DFT results

With r²SCAN, we obtain for AgBaSeF (space group P4/nmm) a Vzz(Ag) of -0.63 ×10²¹ V/m², a η of the EFG at Ag of 0.00, a Vzz(Ba) of 3.26 ×10²¹ V/m², a η of the EFG at Ba of 0.00, an absolute value of eQV_zz/h at the barium nucleus of 18.6 MHz and a highest NQR transition frequency for Ba of 9.30 MHz.
With r²SCAN, we obtain for the Au-Zn-Ga compound Au6Zn12Ga (space group R-3) a width of the energy range where the principal components of Re ε differ in sign of 0.00 eV and a ⟨ε2^inter⟩ (800–2500 nm) of 58.
Calculations on AgMn5I12 (space group C2/m) with r²SCAN+U+rVV10 yield an average Bader charge of Ag of 0.43 e, an average Bader charge of Mn of 1.21 e and an average Bader charge of I of -0.54 e.
With r²SCAN+U, we obtain for CaFe2P2O9H (space group Pbam) an average atomic basin volume of calcium from Bader analysis of 12.4 Å3, an average atomic basin volume of iron from Bader analysis of 8.5 Å3, an average atomic basin volume of hydrogen from Bader analysis of 1.5 Å3, an average atomic basin volume of phosphorus from Bader analysis of 2.8 Å3 and an average atomic basin volume of oxygen from Bader analysis of 14.4 Å3.
Calculations on CsRbV2Br8 (cesium rubidium vanadium bromide) (space group R-3) with r²SCAN+U+rVV10 yield an average volume per atom of 36.7 A^3/atom.
With r²SCAN shifted to the HSE06 gap, we obtain for BaCaPuO6 (barium calcium plutonium oxide) (space group P-31c) a static refractive index n(0) of 2.04, a high-frequency dielectric constant ε∞ of 4.15, a refractive index at 589 nm of 2.15, a double refraction at long wavelengths of 0.070, an optical birefringence at 589 nm of 0.077 and a direct absorption onset at α = 1 μm⁻¹ of 2.50 eV.
Calculations on MnS2 (space group P-3m1) with r²SCAN+rVV10 yield an electron effective mass for density of states calculations of 3.5 mₑ, an effective conduction band density of states (300 K) of 1.6e+20 per cm³, an energy difference from the first conduction band to the next with the same spin of 0.09 eV, a mh of 0.62 mₑ, a hole DOS mass mdh of 1.2 mₑ and a Nv at 300 K of 3.2e+19 per cm³.
With r²SCAN, we obtain for the Ti-Nb-Al compound TiNbAl (space group P63/mmc) an absorption cross section per unit volume of a small sphere in water from 400 to 700 nm of 13 μm²/μm³ and an absorption cross section per unit volume of a small sphere in water from 700 to 1350 nm of 4.1 μm²/μm³.
With r²SCAN, we obtain for the Ti-Mn-Ir-Al compound TiMn3Ir2Al2 (space group P-4m2) a Vzz(Ti) of -0.56 ×10²¹ V/m², a η of the EFG at Ti of 0.00, an absolute value of eQV_zz/h at the titanium nucleus of 3.33 MHz and a highest NQR transition frequency for Ti of 0.713 MHz.
With r²SCAN, we obtain for the Nb-Fe-Al compound NbFe4Al3 (space group P4/mmm) (remark: metallic, and in good metals electrons carry most of the heat) a Pugh's ductility index (B/G) of 1.96, a P-wave velocity VP of 5.94 km s⁻¹, a transverse sound velocity of 3.28 km s⁻¹, a Debye-averaged speed of sound of 3.65 km s⁻¹, a Debye temperature TD of 463 K and a κph,min of 1.3 W m-1 K-1.
Calculations on CsLuMnO3 (cesium lutetium manganese oxide) (space group Cmcm) with r²SCAN+U shifted to the HSE06 gap yield a static refractive index n(0) of 1.88, a high-frequency dielectric constant ε∞ of 3.55, a refractive index at 589 nm of 1.93, a double refraction at long wavelengths of 0.067, an optical birefringence at 589 nm of 0.076 and a Vd of 24.
With r²SCAN+U, we obtain for BaMnPuO6 (barium manganese plutonium oxide) (space group P-31c) a n(Pu 5f) per atom summed over filled states of 4.7, a plutonium 5f band centre (filled states only, valence band top at zero) of -1.89 eV, a n(O 2p) per atom summed over filled states of 4.7 and an oxygen 2p band centre (filled states only, valence band top at zero) of -2.66 eV.